Calculated properties

IrMoWTi (F-43m)
functional: PBEsol+DMFT
largest lasting moment of a d shell in the paramagnet: 0.092 μB
largest instantaneous moment of a d shell: 1.672 μB
mass enhancement of the quasiparticles: 1.052

FeLaSr2O6 (Fm-3m)
functional: HSE
remark: not the ground state
volume: 14.0 Å³ per atom

RuHf2 (P-3m1)
functional: r²SCAN
volume: 18.4 Å³ per atom

SnMgTe2 (R-3m), under an applied pressure of 0.5 GPa
functional: HSE12s
density of states within about 0.2 eV of the Fermi level: 0.014 states/eV per atom

Zn2Pd4TiTa (Cmmm)
functional: GGA-PBEsol
remark: doubtful: it relaxed to a cell whose proportions differ from the given one's by over 8%
energy of mixing from TiPd2Zn and TaPd2Zn in the I4/mmm structure: -2.656 meV/atom
Poisson's ratio (Hill average): 0.378
longitudinal speed of sound in a polycrystal: 4.802 km/s
transverse speed of sound in a polycrystal: 2.126 km/s
elastic Debye temperature: 292.6 K

Ni2Cu3 (C2/m)
functional: GGA-PBEsol
phonon-limited resistivity at 300 K: 3.4 μΩ cm

NbH (Cccm)
functional: WC
remark: doubtful: it includes the strain energy of another functional's geometry
formation energy: -0.30 eV per atom

B2 RhY
functional: GGA-PBEsol
remark: without LO-TO splitting
highest zone-center phonon: 146 cm⁻¹

MgIr3 (Imm2)
functional: HSEsol
theoretical band gap: 0.00 eV

ZrNiCdAl (P-6m2)
functional: GGA-PBEsol
volume: 16.9 Å³ per atom

YbHgSn (P63mc), -1% biaxial strain in the (0001) plane
functional: MACE-MPA-0 (machine-learned potential)
energy relative to the unstrained cell: 2.241 meV/atom
mean in-plane stress, positive in tension: -1.412 GPa

ordered MgSnSe1.5Te0.5 (Cm)
functional: GGA-PBEsol
shear modulus (Hill average): 27.04 GPa
Young's modulus (Hill average): 69.17 GPa
Poisson's ratio (Hill average): 0.279
longitudinal speed of sound in a polycrystal: 4.025 km/s
transverse speed of sound in a polycrystal: 2.229 km/s

ordered Ba0.75Sr0.25 (P4/mmm)
functional: PET-MAD-S 1.6 (machine-learned potential)
volume: 61.0 Å³ per atom

Al3CuWNb (R3m)
functional: GGA-PBEsol
bulk modulus: 180 GPa

Au5Rh3Ta4 (Cm)
functional: r²SCAN
mean distance from Rh to its 12 nearest neighbours: 2.856 Å
mean distance from Au to its 12 nearest neighbours: 2.865 Å

Nb10SnPb (C2/m)
functional: r²SCAN
formation energy: -0.05 eV per atom

Al2Nb (Cmmm)
functional: r²SCAN
remark: without LO-TO splitting
highest zone-center phonon: 385 cm⁻¹

Ga6InAs5Sb2 (Imm2), biaxially strained by +1% in the (001) plane
functional: GGA-PBEsol
volume: 25.3 Å³ per atom

KCs2OCl (P4/mmm)
functional: SevenNet-l3i5 (machine-learned potential)
shear modulus (Hill average): 6.33 GPa
Young's modulus (Hill average): 16.65 GPa
elastic constant C11: 28.53 GPa
elastic constant C12: 7.47 GPa
elastic constant C13: 6.76 GPa
elastic constant C33: 36.41 GPa

ordered Mg0.5Hg0.5Se0.75Te0.25 (P3m1), +2% (0001) biaxial strain, out-of-plane dimension fixed
functional: HSEsol
theoretical band gap: 0.73 eV

delafossite CuLaO2, +3% [11-20] uniaxial strain, lateral dimensions fixed
functional: r²SCAN
energy relative to the unstrained cell: 7.865 meV/atom
uniaxial stress, positive in tension: 4.519 GPa

Sn4Ag2Pd (R-3m)
functional: SevenNet-0 (machine-learned potential)
elastic constant C44: 15.16 GPa
Poisson's ratio (Hill average): 0.431
longitudinal speed of sound in a polycrystal: 3.054 km/s
transverse speed of sound in a polycrystal: 1.062 km/s
elastic Debye temperature: 124.5 K

SnIrHf (F-43m)
functional: PET-OMat-S (machine-learned potential)
lowest optical phonon at the zone centre (negative if imaginary): 121.1 cm⁻¹

NbInO4 (F-43m)
functional: MS2
remark: doubtful: it includes the strain energy of another functional's geometry
formation energy: -2.09 eV per atom